tungsten germanide (W2Ge) (#63) by DFT-r2SCAN => E_f 0.25 eV/atom
IrTeO6 (R-3) by DFT-r2SCAN => E_f -0.69 eV/atom
lanthanum titanium oxide (LaTi15O24) (#148) by r2SCAN+U => E_f -3.16 eV/atom
thorium tantalum osmium oxide (Th2TaOs5O2) (#139) by DFT-r2SCAN => E_f -1.08 eV/atom
barium copper selenide (Ba2CuSe3) (#129) by DFT-r2SCAN => E_f -1.48 eV/atom
CoMoSe4 (P3m1) by r2SCAN+rVV10 => E_f -0.51 eV/atom
Co3MnN4 (P-43m) by DFT-r2SCAN => E_f -0.05 eV/atom
lanthanum aluminum telluride (LaAl3Te6) (#12) by r2SCAN+rVV10 => E_f -0.84 eV/atom
Lu2Ta5V3Fe20 (I-4m2) by DFT-r2SCAN => E_f -0.04 eV/atom
Sr2Sc2O5 (Immm) by DFT-r2SCAN => E_f -3.35 eV/atom
rock-salt ScN (Fm-3m) by DFT-r2SCAN => E_f -2.18 eV/atom; vs experiment: formation enthalpy -313.8 kJ/mol (cubic, 298 K)
zirconium titanium nitride (ZrTi2N4) (#15) by DFT-r2SCAN => E_f -1.65 eV/atom
nickel manganese oxide (NiMnO3) (#161) by DFT-r2SCAN => E_f -1.68 eV/atom
scandium vanadium nitride (ScVN2) (#141) by DFT-r2SCAN => E_f -1.68 eV/atom
lanthanum lutetium nitride (LaLu2N3) (#99), no spin by DFT-r2SCAN => E_f -1.81 eV/atom
manganese aluminum zirconium oxide (MnAlZrO5) (#14) by DFT-HSE06 => E_f -2.87 eV/atom
wurtzite MgO (P63mc) by r2SCAN+U => E_f -2.93 eV/atom; vs experiment: MgO (periclase, Fm-3m): formation enthalpy -143.84 kcal/mol
manganese bismuth arsenide (Mn4BiAs2) (#166) by DFT-r2SCAN => E_f -0.28 eV/atom
CrSi2O5 (#12) by r2SCAN+U => E_f -2.73 eV/atom
intermetallic FeCo5Ga6 (#71) by DFT-r2SCAN => E_f -0.14 eV/atom
zirconium platinum antimonide (Zr3Pt4Sb4) (#7) by DFT-r2SCAN => E_f -1.01 eV/atom
indium tungsten nitride (In2WN4) (#227), no spin by DFT-r2SCAN => E_f -0.17 eV/atom
Ca3Ag4Au3 (Pnma) by DFT-r2SCAN => E_f -0.51 eV/atom
Li2Ti2VN5 (Cm) by DFT-r2SCAN => E_f -1.34 eV/atom